Simulation summary

Crystal & Space group & System & Method & Remark & Result \\
\hline
single Al atom on free-standing monolayer 1H-WS$_{2}$ with a V_WS3 vacancy complex (one W and three neighbouring S, cut from the upper face) & - & - & rev-vdW-DF2 on r2SCAN+rVV10 geometries & not checked against measurements; leaving the opening costs more & barrier to pass through the sheet from where it lands (from above) 1.40 eV; barrier to pass through the sheet from where it lands (from below) 0.01 eV \\
amorphous Al$_{2}$O$_{3}$ bearing 7.2 OH groups per square nanometer & - & Ta atom (in C10H31N5Ta; bonded to 5 N, and to O of the surface) of reacted Ta(NMe2)5 (turned into C10H31N5Ta (with H from the slab, on O)), coverage 0.45 per nm² & r2SCAN ΔSCF on r2SCAN+rVV10 geometries & its lab check passed, but had no case like this; one small patch, and a learned potential made the glass; the surface is metastable, as it has a lower form; its calibration, in a metal, may not carry over; other products may be lower; less sure for a transition metal in a compound & core-level Ta 4f7/2 binding energy (from the vacuum level of the adsorbate-free surface, calibrated to one measured line) 29.85 eV \\
(3NH$_{2}$ + NH$_{3}$)/AlN(0001) with one adsorbate on each top-layer Al & - & F atom (bonded to Al of the surface; accepting an H bond from F, accepting 2 H bonds from N) of reacted F2 (split into HF (with H from the slab, with no bond to the surface) and F (on Al)), coverage 1.00 per nm² & r2SCAN ΔSCF on r2SCAN+rVV10 geometries & its lab check passed, but had no case like this; the slab has an unscreened polarization field; the slab's own field lowers the top's lines by roughly 0.55 eV against the substrate's; other products may be lower & core-level F 1s binding energy (from the vacuum level of the adsorbate-free surface, calibrated to one measured line) 689.65 eV \\
InP (F-43m) with S on 1.56% of the P sites (3.1×10²⁰ cm⁻³) & - & periodic array of neutral dopants, at the undoped r2SCAN+rVV10 lattice, no spin-orbit coupling & LAK on r2SCAN geometries & not checked against measurements; the sampled k-points may miss some valleys & Fermi level above the conduction band edge (undoped host with as many electrons in jellium) 0.728 eV \\
bare Ru(0001) slab & - & Co atom (bonded to 7 C, and to 2 Ru of the surface) of intact adsorbed CoCp(CO)2, coverage 0.99 per nm² & PBEsol ΔSCF on r2SCAN+rVV10 geometries & not checked against measurements; at best metastable, as a reacted form is lower; less sure for a transition metal in a compound & core-level Co 2p3/2 binding-energy shift (relative to Co bonded to 7 C in gaseous CoCp(CO)2, after adding the adsorbate-free surface's work function) -2.14 eV \\
free-standing β-Ga$_{2}$O$_{3}$ (100) slab (C2/m phase) with 6 cation layers & - & indexed on a 12.2 × 3.0 × 5.8 Å cell, 2×1 cell, with 1 H2O taken up on each face per 35 Å² cell & r2SCAN+rVV10 & not checked against measurements & mean bond length of O bound to 3 cations (at the surface) 1.95 Å; mean Bader charge of O bound to 3 cations (at the surface) -1.29 e; mean bond length of H2O bound to 1 cation (at the surface) 2.15 Å; mean Bader charge of H2O bound to 1 cation (at the surface) 0.05 e \\
a parallel bilayer of InSe in AbbA BccB stacking & - & at -4% biaxial strain, sites lettered from the bottom, anions in capitals & DFT (LDA) & not checked against measurements & computed band gap 1.71 eV \\
(Be, Zr)-codoped w-AlN with Be on 12.5% and Zr on 12.5% of cation sites & - & stress-free, one quasi-random Al36Be6Zr6N48 cell, single domain & r2SCAN+rVV10 & this method missed its lab check; linear only in small strains; functionals disagree widely & piezoelectric constant d33 6.0 pm/V; piezoelectric constant d33,f of a clamped film (along c) 3.02 pm/V \\
hexagonal LiPt & P$\bar{6}$m2, hexagonal & r2SCAN structure & r2SCAN+SOC & - & ballistic conductance per area (across the (0001) plane) 0.218 ×10¹⁵ S/m²; ballistic conductance per area (across the (10-10) plane) 0.817 ×10¹⁵ S/m²; ballistic conductance per area (across the (11-20) plane) 0.874 ×10¹⁵ S/m²; ballistic conductance per area (across the (10-11) plane) 0.730 ×10¹⁵ S/m² \\
tetragonal Sc$_{2}$RuIn & P4/mmm, tetragonal & - & DFT-r2SCAN & not checked against measurements & share of the Fermi surface area (open sheets) 83 %; share of the Fermi surface area (closed hole pockets) 17 % \\
Al(N(CH$_{3}$)$_{2}$)2I(ad) → Al(N(CH$_{3}$)$_{2}$)I(ad) + N(CH$_{3}$)$_{2}$(ad) on Al$_{3}$Sc(111) (Al/Sc-terminated) & - & - & rev-vdW-DF2 & this method puts whole depositions too far uphill & reaction energy (each species adsorbed separately) 0.11 eV \\
As-doped wurtzite Al$_{0.75}$Sc$_{0.25}$N (8.33% anion substitution) & - & stress-free, one quasi-random Al36Sc12N44As4 cell & r2SCAN+rVV10 & - & mean Bader charge of Al 2.48 e; mean Bader charge of Sc 1.87 e; mean Bader charge of N -2.35 e; mean Bader charge of As -2.07 e \\
adsorbed layer of CH$_{3}$C on Al-terminated Al$_{3}$Ta(110) & - & 1.4 nm² cell & rev-vdW-DF2 & not checked against measurements & mean formation energy per adsorbate (0.7 per nm², against CH4(g) and H2(g)) 2.04 eV; mean formation energy per adsorbate (2.9 per nm², against CH4(g) and H2(g)) 2.03 eV; mean formation energy per adsorbate (4.3 per nm², against CH4(g) and H2(g)) 2.05 eV; mean formation energy per adsorbate (5.7 per nm², against CH4(g) and H2(g)) 2.21 eV \\
conversion of adsorbed Rh(CH$_{2}$CHCH$_{2}$)(CO)$_{2}$ and adsorbed hydrogen into adsorbed Rh(CO)$_{2}$ and adsorbed CH$_{3}$CHCH$_{2}$ on Rh(211) & - & - & optB88-vdW//rev-vdW-DF2 & the same calculation in rev-vdW-DF2 missed its lab check; the saddle is only one stage's, and another may be higher; DFT didn't follow the whole path & activation barrier from the separately adsorbed reactants 0.98 eV \\
bare Ir(111) & - & C atom (in C6H18N3Sn; bonded to 3 H and N; one of 6 alike) of reacted Sn(NMe2)4 (split into C6H18N3Sn (on Ir) and C2H6N (on Ir)), coverage 0.98 per nm² & PBEsol ΔSCF on r2SCAN+rVV10 geometries & its lab check passed, but had no case like this; other products may be lower & core-level C 1s binding energy (from the Fermi level, calibrated to one measured line) 285.23 eV \\
B2 AuZn & Pm-3m & - & RPBE & not checked against measurements; the lattice has imaginary phonons at 295 K in one or more functionals & ballistic conductance per area (across the (001) plane) 0.892 ×10¹⁵ S/m²; ballistic conductance per area (across the (110) plane) 0.869 ×10¹⁵ S/m²; ballistic conductance per area (across the (111) plane) 0.905 ×10¹⁵ S/m²; ballistic conductance per area (mean over all planes) 0.883 ×10¹⁵ S/m² \\
diamond-cubic Ge & Fd$\bar{3}$m, cubic & substitutional N dopant (N$_{\mathrm{Ge}}$), charge -1 & DFT-HSE06 & from a small supercell, whose images affect the defect strongly; the force constants are rough & stretching force constant between N and Ge (the 4 nearest Ge) 2.2 eV/Å² \\
organosilica glass (SiCOH) with Si:CH3 = 3:2 (model composition Si$_{27}$C$_{18}$O$_{45}$H$_{54}$) & - & one H2 molecule, at one cell's bottleneck, centred 2.01 Å from the nearest atom of the undisturbed glass, closest contact H to H 2.38 Å & transition-state theory on r2SCAN+rVV10 & not checked against measurements; the glass is a bond-switching model; the top is approximate, as no saddle converged; uncertain by an order of magnitude or more; a real film may be far more permeable & log10 of the permeability in mol/(m s Pa) (that cell's, dilute gas, 25 °C) -13.1; log10 of the permeability in mol/(m s Pa) (that cell's, dilute gas, 200 °C) -12.7; log10 of the permeability in mol/(m s Pa) (that cell's, dilute gas, 400 °C) -12.4 \\
HfO$_{2}$ (Pca2₁) doped with Si at 6.25% of the cation sublattice & - & (001) film at -2% biaxial strain, one quasi-random Hf30Si2O64 cell, uniform polarization reversal through the tetragonal structure & HSE06 on r2SCAN+rVV10 geometries & the tetragonal structure is distorted & computed band gap (at the transition state) 6.01 eV \\
aqueous cleavage of the Si-N bond of Si(NH2)3-NHSiH3 (a cluster model of silicon nitride) by acetic acid & - & 3 further explicit waters, etchant at 1 mol/L, an alternative to the lowest path found, associative path & r2SCAN-D4/SMD//B3LYP-D4 & this method missed its lab check; ωB97M-V's Si-N barriers are far below those from measured etch rates & Gibbs energy barrier at 25 °C (largest rise from the reactants or any minimum reached first) 98.3 kJ/mol \\
scandium-doped zinc blende AlN, 41.7 at.% on the cation sublattice & - & stress-free, one quasi-random Al28Sc20N48 cell & DFT-r2SCAN & the same calculation in HSE06 missed its lab check & computed band gap (counting any defect levels) 3.20 eV \\
N on O's site in amorphous In-Zn oxide (In:Zn = 5:1) & - & at an O site originally bonded to Zn at 1.97 Å, Zn at 2.01 Å, In at 2.16 Å, In at 2.18 Å, Fermi level at the conduction band minimum, against ½N2 and ½O2 & DFT-r2SCAN & a learned potential made the glass; not checked against measurements, and a related check on crystals missed; a single hole may be bound too weakly; one site in one model & formation energy (charge 0) 4.75 eV \\
orthorhombic Pca2_1 HfO$_{2}$ with La and Ce on 6.25% and 3.12% of the cation sites and compensating V_O on 1.56% of the O sites & - & stress-free, one quasi-random Hf29La2CeO63 cell, uniform polarization reversal with the polar and spacer layers swapping roles & DFT-PBEsol & the same calculation in r2SCAN+rVV10 missed its lab check; another path to the same state is lower; real films switch at far lower fields & intrinsic coercive field from the path's steepest slope (forward) 14.0 MV/cm; intrinsic coercive field from the path's steepest slope (backward) 11.6 MV/cm \\
Si(001)-(2×1):H surface with SB steps of the nonrebonded type, bare only at the reaction site & - & reaction C2H2(g) → C2H2* (addition to dangling bonds; one C atom bonds to each site) at two neighbouring atoms of a step's edge (bare Si and bare Si), 4.73 nm² cell & HSE06-D3(BJ)//r2SCAN+rVV10 & not checked against measurements; one of the step's bonds has already formed & adsorption energy before reaction (negative if bound) -0.99 eV \\